[RPBE] ScYO3 [#12], (100) facet, 5.8 Å thick film: electron affinity = 1.9 eV
[PBE] Co2AlO4 [#74]: lattice constant a = 5.736 Å, lattice constant b = 5.756 Å, lattice constant c = 8.133 Å
[r²SCAN] InGa2Al2AsP4 [#8]: calculated band gap = 1.9 eV
[r²SCAN] Ag2NiSn [#129]: density of states within about 0.2 eV of the Fermi level = 0.411 states/eV per atom
[PBEsol] AlN [#216], (110) facet, 6.2 Å thick film: surface energy = 2.4 J/m²
[PBE] Ge5Si [#44], (100) facet, 6.0 Å slab, dangling bonds saturated with H: electron affinity = 3.2 eV
[SevenNet-l3i5 (machine-learned potential)] In3Al3P2Sb4 [#156], neutral P monovacancy (next to 4 Al), 36-atom supercell, elemental reference states: defect formation energy = 2.8 eV
[PBE] TaNbC2 [R-3m], (11-20) surface, 6.3 Å film: mean distance to the nearest neighbour = 2.133 Å, distance between the film's outermost nuclei = 4.740 Å, shortest distance between two atoms = 2.080 Å
[r²SCAN+SOC] Si5C2Ge3 [#8], substitutional Sb impurity at the Ge site (site 2 of 3), 1/9 substitution: density of states within about 0.4 eV of the Fermi level = 0.112 states/eV per atom
[PBE+D3(BJ)] Sb4Se3STe2 [Pm]: volume = 27 Å³ per atom
[PBE+D3(BJ)] SiGe3C2O4 [C2]: volume = 12 Å³ per atom
[LDA] CoAgAl2 [#123], (110) facet, 4.0 Å thick film (remark: doubtful): spin polarisation near the Fermi level = -5.63 %